compound & case & functional & remark & shortest bond from adsorbate O to surface Hf [Å] \\
\hline
atomic O adsorbed on chlorinated monoclinic HfO2(-111), with 2.3 terminal Cl and 6.9 bridging Cl per nm² & coverage of 0.76 nm⁻² & r2SCAN+rVV10 & a bond of the surface opens & 2.01 \\